Simulation summary

1. fluorinated (1̄11) surface of monoclinic HfO₂ with 18.3 F atoms per nm², N atom (bonded to 2 C and Si, and to Hf of the surface) of intact adsorbed SiMe3(NMe2), surface concentration Γ = 0.76 nm⁻²: HSE06 ΔSCF on r2SCAN+rVV10 geometries (remark: not checked against measurements; the surface is metastable, as it has a lower form; a bond of the surface opens) core-level N 1s binding-energy shift (relative to N bonded to 2 C and Si in gaseous SiMe3(NMe2)) 3.01 eV
2. copper dialuminide (CuAl₂) [I4/mcm], sulfur diffusing interstitially, along the fastest direction [001], p(S₂) = 1 bar, assuming a dilute solution and no compound formation: r2SCAN + harmonic transition-state theory (remark: not checked against measurements) log10 of the permeability in atoms/(m s) (100 °C) 2.9, log10 of the permeability in atoms/(m s) (400 °C) 9.4, log10 of the permeability in atoms/(m s) (800 °C) 12.5
3. lone tungsten adatom on a pseudomorphic Nb monolayer film on Ta(110): transition-state theory on PBEsol with r2SCAN+rVV10's prefactor (remark: not checked against measurements; the added element's arrangement is assumed) rate per path of hopping in the easiest direction (25 °C) 210 s⁻¹, rate per path of hopping in the easiest direction (100 °C) 20000 s⁻¹, rate per path of hopping in the easiest direction (250 °C) 3.7e+06 s⁻¹, rate per path of hopping in the easiest direction (400 °C) 6.6e+07 s⁻¹
4. amorphous SiO₂ surface bearing 1.4 free OH groups per square nanometer, etch step (*O)3Si(OH) + HF(g) + HF(g) → (*O)3SiF + HF(g) + H2O(g) (HF replacing OH, with a second HF as the proton's relay), initial coordination shell of the reacting Si: 4 O at 1.62, 1.63, 1.65 and 1.66 Å, scissile bond 1.62 Å, supercell area 1.45 nm²: r2SCAN+rVV10 (remark: one patch of a glass that a learned potential made; one site of one small amorphous model; the surface is metastable, as it has a lower form) highest occupied level of the slab (before the step, relative to vacuum) -8.00 eV, lowest unoccupied level of the slab (before the step, relative to vacuum) -2.22 eV, highest occupied level of the slab (after the step, with any gaseous product gone, relative to vacuum) -8.06 eV, lowest unoccupied level of the slab (after the step, with any gaseous product gone, relative to vacuum) -2.30 eV
5. the gas-phase dissociative ionization e⁻ + tmeda → (CH3)2NCHCH2N(CH3)2⁺ + H + 2 e⁻, parent molecule: tetramethylethylenediamine: CCSD(T)//ωB97X-D3(BJ) thermochemical threshold energy at 0 K 8.90 eV
6. a-Ta₂O₅ (4.7 OH/nm²), reaction [C2H5O]* + HfCl4 → Cl* + [C2H5O]HfCl3 at a full inhibitor layer of ethanol (bound by EtOH + OH* → C2H5O* + H2O; 4.7 per nm²), less one molecule per cell,, 1.27 nm² periodic slab model: HSE06-D3(BJ)//r2SCAN+rVV10 (remark: not checked against measurements; one patch of a glass that a learned potential made; the slab has a lower form) reaction energy (from the separated reactants to the adsorbed products) -1.44 eV, reaction energy (from the separated reactants to the separated products) 0.05 eV
7. the reaction cyclo[CCH2CH2CHCCH2CH2CH]* + O* → cyclo[CCH2CH2CHCCHCH2CH]* + OH* on Ir(111): RPBE//rev-vdW-DF2 activation barrier from the separately adsorbed reactants 1.26 eV
8. a-In–Ga–Zn–O with cation ratio In:Ga:Zn = 4:1:1, In atom (neighbours O at 2.16, 2.18, 2.32, 2.33 and 2.38 Å; H at 1.75 Å; nearest metal In at 3.20 Å; 1.75 Å from the defect) at interstitial H (charge -1; as H on metal; nearest metals In at 1.7 Å, In at 2.1 Å, In at 3.1 Å, Ga at 3.2 Å and Ga at 3.4 Å): LAK on r2SCAN geometries (remark: such values missed their lab check, which had only other elements; a learned potential made the glass; usually not the lowest form at this charge) quadrupole coupling C_Q of ¹¹⁵In -376 MHz, field-gradient asymmetry η 0.56
9. elementary reaction Ru(acac)3(ads) → Ru(acac)2(ads) + acac(ads) on the Ru(101̄5) surface, acac: acetylacetonate: rev-vdW-DF2 (remark: the barrier may be too low, as DFT didn't follow the whole path; the barrier may be far too high, as the path may not begin at the reactant's lowest pose) Ru-O distance in the transition state (breaking bond) 2.79 Å, magnitude of the transition state's imaginary frequency (rigid slab) 95 cm-1, net Bader charge on the adsorbate in the transition state -1.65 e, zero-point correction to the forward barrier -0.09 eV
10. NH₂/NH-terminated β-Si₃N₄(0001) (6.0 NH₂ nm⁻², 6.0 NH nm⁻²), band of the rock of CH3 bonded to Si (the highest in wavenumber of 3 such; 2 modes per cell) at the reacting site after the step N-H* + SiMe3Cl → N-SiMe2Cl* + CH4, slab model with a cell area of 1.5 nm²: r2SCAN+rVV10 (remark: such values missed their lab check in r2SCAN+rVV10; the product may have lower forms) harmonic wavenumber (intensity-weighted mean) 842 cm-1
11. 4H-carborundum, point defect Taᵢ, M_tot = 0 μ_B at q = +3, M_tot = 1 μ_B at q = +2: hybrid DFT (HSE06) (remark: such values missed their lab check) emission width at 0 K (electron capture at charge +3) 0.34 eV, emission width at 0 K (hole capture at charge +2) 0.32 eV
12. dissociative electron attachment to gas-phase AsH(CF₃) forming CF₃⁻ and AsH: ωB97M-V//ωB97X-D3(BJ) (remark: not checked against measurements) thermochemical threshold energy at 0 K 0.74 eV
13. Si(100)-(2×1), with one F on each dimer atom, etch step (*Si)SiF3 + *Ge-F → *Si + *Ge + SiF4(g) (SiF4 leaving, with a neighbour's F; once the site has reacted with 2 F2; Ge in place of one of the site's Si neighbours), 1.18 nm² cell: transition-state theory on r2SCAN+rVV10 (remark: this method missed its lab check on barriers) log10 of the rate constant of crossing the barrier in s⁻¹ (25 °C) 0.2, log10 of the rate constant of crossing the barrier in s⁻¹ (250 °C) 5.8, log10 of the rate constant of crossing the barrier in s⁻¹ (600 °C) 8.8
14. diamond-cubic germanium, point defect Znᵢ, experimental lattice constants, q = +2: DFT (r2SCAN) (remark: such values missed their lab check; one k-point can split like atoms by about 0.3 eV) initial-state Ge 2p binding-energy shift from the perfect crystal (mean over 4 atoms 2.6 Å from the defect's centre) 0.69 eV, initial-state Ge 2p binding-energy shift from the perfect crystal (mean over 6 atoms 2.9 Å from the defect's centre) 0.62 eV, initial-state Ge 2p binding-energy shift from the perfect crystal (mean over 5 atoms 4.7 Å from the defect's centre) 0.38 eV
15. decomposition of surface-bound AlHCl₂ to surface-bound AlHCl and chlorine adatom on Cu(111): rev-vdW-DF2 (remark: this method puts whole depositions too far uphill) reaction energy (each species adsorbed separately) 0.29 eV
16. LiAg [I41/amd], r2SCAN structure: HSE06 + Boltzmann transport with a constant mean free path (remark: the same calculation in r2SCAN missed its lab check; the lattice has imaginary phonons at 295 K in one or more functionals; the mean Hall coefficient's sign depends on the scattering that is assumed) ordinary weak-field Hall coefficient at 295 K (negative if electron-like) (field along a) -1.19 ×10⁻¹⁰ m³/C, ordinary weak-field Hall coefficient at 295 K (negative if electron-like) (field along c) -1.16 ×10⁻¹⁰ m³/C, ordinary weak-field Hall coefficient at 295 K (negative if electron-like) (averaged over directions) -1.18 ×10⁻¹⁰ m³/C